First-principles data

[r²SCAN+SOC] vanadium tantalum carbide (V2TaC2) (C2/c): ΔEf = -0.62 eV/atom
[r2SCAN meta-GGA] CuSiTe3 (R-3) (remark: doubtful: it includes the strain energy of another functional's geometry): ΔEf = 0.02 eV/atom
[HSE06 hybrid DFT] intermetallic LaPdPt4 (Cmmm): ΔEf = -0.82 eV/atom
[PET-OMat-S (machine-learned potential)] intermetallic PtLiZn (I4mm): ΔEf = -0.51 eV/atom
[PET-OMAD-S (machine-learned potential)] zirconium zinc germanide (ZrZn2Ge) (I4/mmm): ΔEf = -0.35 eV/atom
[DFT (PBEsol)] PdNiSi (P42/mmc): ΔEf = -0.50 eV/atom
[TM] strontium yttrium oxide (SrYO4) (Cm) (remark: doubtful: it includes the strain energy of another functional's geometry): ΔEf = -2.42 eV/atom
[PET-OMAD-S (machine-learned potential)] AlB4N5 (I-4): ΔEf = -1.23 eV/atom